Q: What does PET-OMat-S (machine-learned potential) give for MnAl2Te4 (I-42m) (+1.12% shear strain between [001] and [110])?
A: The highest zone-centre vibration of the computed cell is 355.0 cm⁻¹, the energy relative to the unstrained cell is 0.212 meV/atom and the shear stress is 0.193 GPa.